## Si(100)-(2×1) surface with every surface dimer terminated by one H per atom, etch step (*O)2(*SiH)SiF + HF(g) + H2O(g) → (*O)2SiF2 + *SiH2 + H2O(g) (HF breaking the Si-Si dimer bond, with H2O as the proton's relay; O inserted in two of its back bonds), simulation cell with a 1.18 nm² cross-section parallel to the surface
ωB97M-V//r2SCAN+rVV10 with a CCSD(T) cluster correction results
remark: r2SCAN+rVV10 missed its lab check on barriers
barrier height measured from the adsorbed state: 1.50 eV
apparent activation barrier relative to the separated reactants: 0.77 eV
activation energy of the reverse reaction, measured from the adsorbed products: 3.03 eV

## a-SiO2 (4.1 OH/nm²), etch step (*O)3SiF + CH2F2(g) → (*O)2SiF2 + *OCH2F (CH2F2 breaking the Si-O back bond), at the silicon atom that originally has one 1.58 Å Si-F bond and 1.60, 1.61 and 1.63 Å Si-O bonds, losing the 1.63 Å bond, 1.45 nm² per cell
rev-vdW-DF2//r2SCAN+rVV10 results
remark: r2SCAN+rVV10 missed its lab check on barriers; a lower path may exist; one patch of a glass that a learned potential made; one site of one small amorphous model; the reference surface relaxed to a lower form; the surface is metastable, as it has a lower form
barrier height ΔE‡ above the adsorbed pre-reaction complex: 2.39 eV
transition state energy ETS referenced to the free reactants: 2.03 eV
backward activation energy Ea,b: 3.32 eV
overall barrier height (largest energy of any state relative to any preceding state): 2.39 eV